ordered TiSi0.5Ge0.5 (Pmmm), Al_Si center, with 12.5% aluminum | GGA-PBEsol | DOS within ~0.4 eV of EF: 0.668 states/eV per atom
Ti4Al2CN (10-10) surface (P-3m1), thickness t = 10.5 Å | GGA-PBE | average nearest-neighbour interatomic distance: 2.244 Å | film thickness (nucleus to nucleus): 9.280 Å | shortest nearest-neighbor distance: 2.019 Å
WSSe (P-3m1) | PBE+D3(BJ) | unit cell dimension a: 3.215 Å | unit-cell parameter c: 12.47 Å | mass per unit volume: 8.769 g cm⁻³ | average nearest-neighbour interatomic distance: 2.452 Å | mean spacing of neighbouring layers: 6.237 Å
indium monoantimonide-IV (Cmcm), neutral V_In center (site 2 of 2), 24-atom simulation cell, In-rich chemical potentials | BLYP (remark: doubtful: it includes the strain energy of another functional's geometry) | E_f: -0.3 eV